[r2SCAN+U+rVV10] triclinic ZnCr2F12 (P-1, No. 2): intralayer electron effective mass = 12 m_e, electron density-of-states effective mass = 6.6 m_e, effective density of states in the conduction band at 300 K = 4.3e+20 cm⁻³, energy separation to the next conduction band of the same spin = 0.01 eV, separation between E_c↑ and E_c↓ = 0.89 eV, hole effective mass = 16 m_e
[r2SCAN shifted to the HSE06 gap] hexagonal La4NS3Cl3 (P6_3mc, No. 186): absorption threshold for vertical transitions at α = 1 μm⁻¹ = 4.15 eV, computed absorption onset relative to the band gap = 0.11 eV, absorption threshold for vertical transitions at α = 10 μm⁻¹ = 4.35 eV, direct absorption coefficient at 589 nm = 0.00 per μm, limiting efficiency of a 0.5-micrometre-thick solar cell based on the direct absorption spectrum = 0.0 %
[r2SCAN shifted to the HSE06 gap] NaC4N3 (P-1): refractive index at 589 nm in a direction 22° from the a axis = 1.41, refractive index (589 nm, 41° from c) = 1.82, refractive index for 589 nm light polarised at an angle of 25° to the b-axis = 1.86
[r²SCAN] trigonal PuAgZnAs2 (P3m1, No. 156): magnitude of m_s(Pu) with SOC = 4.67 μ_B, net spin magnetisation including spin-orbit coupling = 4.85 μB per formula unit
[r²SCAN] hexagonal CaMn6Ge6 (P6/mmm, No. 191): g(E_F) = 0.39 per eV per atom
[r²SCAN] tetragonal TlCu2F8 (I422, No. 97): magnitude of m_s(Cu) with SOC = 0.39 μ_B, net spin magnetisation including spin-orbit coupling = 1.00 μB per formula unit
[r2SCAN+rVV10] tetragonal BaAg2Te2 (I4/mmm, No. 139): shortest Ag–Te bond length = 2.89 Å, shortest Ba–Te bond length = 3.62 Å
[r²SCAN] monoclinic Ba3Ir2Si4 (C2/m, No. 12): imaginary part of the dielectric constant due to interband transitions at 3 eV = 8.3, imaginary part of the dielectric constant due to interband transitions at 5 eV = 6.6